Simulation summary

At the HISS level, N_Ge at a Ge dangling-bond site backed by three Ge atoms near the Ge(001)/GeO2 interface (1.4 Å into the Ge from interface 2) (remark: one site in one model; the same calculation in HSE06 missed its lab check) shows a thermodynamic transition level ε(0/-2) relative to the Ge valence band maximum of 0.56 eV.